Simulation summary

When cubic ZnS (F-43m) with In at 1.56% of the Zn positions and a dopant density of 4.0 × 10²⁰ /cm³ (periodic charge-neutral doping, pristine r2SCAN lattice constants, SOC not included) is calculated with r²SCAN (remark: not checked against measurements; its carriers are neither clearly free nor bound), the calculated VBM-referenced mean energy of the in-gap impurity band (IB) for majority spin is 2.58 eV, the calculated low-energy edge of the spin-majority impurity band (IB) in the forbidden gap, measured from the VB top is 2.36 eV, the calculated energy from the top of the valence band to the top of the majority-spin impurity band within the bandgap is 2.63 eV, the occupation of the spin-up (majority) impurity band in the bandgap is 96 %, the In-projected weight of the in-gap impurity band (majority spin) is 43 % and the contribution from the neighbours of In to the impurity band in the band gap (majority spin) is 42 %.